When the reaction Hf(NO3)4 → Hf(NO3)3* + NO3* at a full inhibitor layer of acetic acid (bound by AcOH + OH* → C2H3O2* + H2O; 6.7 per nm²) on amorphous HfO2 with 6.7 OH per nm² (1.19 nm² cell, gas at 10 Pa) is calculated with transition-state theory on r²SCAN+rVV10 (remark: not checked against measurements; a higher saddle may lie on the way; a surface atom is drawn up, over an unknown barrier; no saddle was found; one patch of a glass that a learned potential made; the products lie above the transition state; with estimated vibrations), the log₁₀ of the forward reaction rate per surface site (s⁻¹) at 250 °C, back reaction ignored is -8.7.